Computed values

Fe4Ni5Pt in C2/m, monoclinic / r2SCAN / Fe 3d projected DOS at the Fermi level (states/eV per Fe atom) 0.61 / Ni 3d projected DOS at the Fermi level (states/eV per Ni atom) 0.46 / Pt 5d projected DOS at the Fermi level (states/eV per Pt atom) 0.25
infinite-layer SrCuO2 / HSE06 / maximum absolute site-projected moment within Cu spheres 0.64 μ_B
KNaWO2F4 in P4/nmm, tetragonal / r2SCAN / principal component of the electric field gradient at the potassium site 1.23 ×10²¹ V/m² / η of the EFG at K 0.00 / unsigned quadrupole coupling constant (QCC) of K 1.80 MHz / highest ν_NQR(K) 0.900 MHz / principal component of the electric field gradient at the sodium site -1.47 ×10²¹ V/m² / η of the EFG at Na 0.00
Mg3CdPo4 in P-43m / r²SCAN shifted to the HSE06 gap with spin–orbit coupling / long-wavelength limit of the optical refractive index n_∞ 2.80 / optical permittivity ε_opt 7.82 / real refractive index (589 nm) 3.09 / photon energy at which the direct absorption coefficient reaches 1 μm⁻¹ 0.79 eV / theoretical absorption edge offset above E_g 0.08 eV / photon energy at which the direct absorption coefficient reaches 10 μm⁻¹ 2.16 eV